Computed values

| Compound | Symmetry | Theory | Remark | Spin magnetic moment μ_S on the copper atom [μ_B] |
|---|---|---|---|---|
| brown phase BaNd2CuO5 | - | PBE | 4f moments left out | 0.55 |
| Er-211 (BaEr2CuO5) | - | HSEsol | 4f moments left out | 0.70 |
| Ba2CuTeO6 | No. 12 | r²SCAN0 | - | 0.79 |
| CaCuP2O7 | No. 14 | LDA | - | 0.61 |